Simulation summary

AlB2-type ScB2 [P6/mmm, #191]; PBEsol; a-axis length 3.129 angstrom; unit-cell parameter c 3.487 angstrom; density 3.739 g/cm3; average nearest-neighbor distance 2.041 angstrom; minimum interatomic distance 1.806 angstrom; vs measured: a = 3.146, c = 3.517 Å (AlB2 type), density = 3.665 g/cm³ (AlB2 type, calculated from lattice constants, X-ray)
BiSb3S2Te4 [Cm, #8]; PBE; a-axis length 20.93 angstrom; unit cell dimension b 4.225 angstrom; unit-cell parameter c 7.354 angstrom; density 5.917 g/cm3; average nearest-neighbor distance 2.883 angstrom; β angle of the conventional unit cell 97.51 degrees